Calculations on an O atom (bonded to 2 In, 1 Ga and 1 Zn; 3.16 Å from the defect) at an O vacancy (charge 0; the missing O was bonded to 3 In; nearest metals In at 1.7 Å, In at 2.1 Å, In at 2.4 Å, Ga at 2.9 Å and Ga at 3.5 Å) in InGaZnO4 (amorphous, quench rate = 3 K/ps) with r2SCAN (remark: such values missed their lab check; a learned potential made the glass; the sign means little, as η is near 1) yield a C_Q(¹⁷O) of -1.57 MHz and a ηQ of 0.98.